[B2GP-PLYP-D3(BJ)//ωB97X-D3(BJ)] gas-phase dissociative ionization e⁻ + WCl5(OiPr) → WCl5 + OiPr⁺ (rearranged) + 2 e⁻ (remark: not checked against measurements): thermodynamic energy threshold E_thr at 0 K = 8.88 eV
[r²SCAN+rVV10] clean Co(0001) surface, band of the rock of CH3 bonded to C (mixed with the C-C stretch of CH3 bonded to C; one mode per cell) at the reacting site after the step EtSH → SEt* + H* (EtSH dissociates at a bond to H), 0.8 nm² surface cell (remark: the product may have lower forms): proportion of the band due to the named motion = 57 %